Computed values

Cd2AsPTe6 (Cm), +0.75% uniaxial strain along [010] by PBE+D3(BJ) -> longest Te–X distance (X = first-shell neighbor) 2.580 Å
InGaSeTe (Ima2) by GGA-PBE -> longest Te–X distance (X = first-shell neighbor) 2.680 Å
monoclinic iridium ditelluride (C2/m), +2% biaxial strain parallel to (001) by r²SCAN -> longest Te–X distance (X = first-shell neighbor) 2.971 Å, out-of-plane strain ε⊥ for the (001) orientation -2.170 %
monoclinic Cd4 Mn2 Se3 Te3 (Pm), -1.2% biaxial strain parallel to (001) by GGA-PBE -> longest Te–X distance (X = first-shell neighbor) 2.833 Å, out-of-plane strain ε⊥ for the (001) orientation 1.036 %
Hf2S2SeTe (Pm), -0.5% uniaxial strain along [010] by PBE+D3(BJ) -> longest Te–X distance (X = first-shell neighbor) 2.942 Å, mean lateral strain ε_lat 0.157 %
monoclinic Cd4 Se1 Te3 (Cm), -2.4% biaxial strain parallel to (100) by r²SCAN -> longest Te–X distance (X = first-shell neighbor) 2.836 Å, out-of-plane strain ε⊥ for the (100) orientation 1.950 %
orthorhombic Cu1 O1 Sc1 Te1 (Pmm2), +2% biaxial strain parallel to (001) by GGA-PBEsol -> longest Te–X distance (X = first-shell neighbor) 2.552 Å, out-of-plane strain ε⊥ for the (001) orientation -1.869 %
orthorhombic In8 S1 Se1 Te6 (Cmm2), ε_[010] = +1.5%, uniaxial by GGA-PBE -> longest Te–X distance (X = first-shell neighbor) 2.861 Å, mean lateral strain ε_lat -0.297 %